DFT results

Formula; Case; Theory; Remark; Result
adsorbed HfCl4 on clean NiO(100); coverage 0.73 per nm², intact; r²SCAN+rVV10; no Hubbard U; "shortest bond from adsorbate Cl to surface Ni 2.48 Å; shortest bond from adsorbate Hf to surface O 1.92 Å; largest change in Hf-Cl bond length on adsorption 0.129 Å"
GaCl3/NiSi(010) adsorption system, bare substrate, Pnma axes with b < a and b < c; coverage 0.89 per nm², intact; rev-vdW-DF2; "may include a relaxation of the slab itself; partly dissociated, with a bond stretched by over 18%; the thin slab distorts; the surface is metastable, as it has a lower form; at best metastable, as a reacted form is lower in r2SCAN+rVV10"; shortest bond from adsorbate Cl to surface Ni 2.34 Å
SiCl3CH3 adsorbed on Ni-terminated δ-Ni2Si(100) (axes b < a < c); -; rev-vdW-DF2; -; "shortest bond from adsorbate Cl to surface Ni 2.33 Å; C-H bond length within the adsorbate 1.10 Å; C-Si bond length within the adsorbate 1.84 Å; longest Si-Cl bond length within the adsorbate 2.09 Å"